Computed values

RPBE gives rock-salt KI an a-axis length of 7.427 angstrom. As measured, KI (Fm-3m) has a = 7.065 Å (single crystal).
revPBE+D3 predicts that Hf2InC MAX phase has an a-axis length of 3.291 angstrom and a cell length c of 14.699 angstrom. In experiments on Hf2InC (P63/mmc), a = 3.3, c = 14.73 Å (MAX phase).